Calculated properties

Rb2CaZn2Se2S2 (Cm, monoclinic)
functional: LDA
energy of mixing from Rb2CaZn2Se4 and Rb2CaZn2S4 in the C2/m structure: 6.027 meV/atom